Within DFT (r2SCAN), SnPb3S3Se (Cm) (remark: doubtful: the cell and its end members may not have kept one structure) is found to have an energy of mixing from Pb4S3Se and Sn4S3Se in the C2/m structure of 4.028 meV/atom.